DFT results

compound & system & functional & remark & d_C-H [Å] & r(C-C) [Å] & z coordinate relative to the highest non-hydrogen atom of the slab without adsorbate [Å] \\
\hline
α-cristobalite SiO2(101) with 4.9 single silanols per nm² & C atom (in C6H19HfN4; bonded to 3 H and C; one of 2 alike) of the adsorbed product of the step O-Hf(NEtMe)3* + N2H4 → O-Hf(NEtMe)2(NHNH2)* + HNEtMe (earlier: Hf(NEtMe)4 binds at O-H and loses NEtMe as HNEtMe), coverage 0.61 per nm² & r2SCAN+rVV10 & the product may have lower forms & 1.09 & 1.53 & 1.9 \\